First-principles data

1. (100)-oriented TaIrNiZn surface (I-4m2, no. 119), 7.8 Å film: GGA-PBEsol surface energy γ 2.62 J m-2
2. MgIrRhAl (F-43m), (110) surface, 4.3 Å film: vdW-DF2 surface energy γ 1.51 J m-2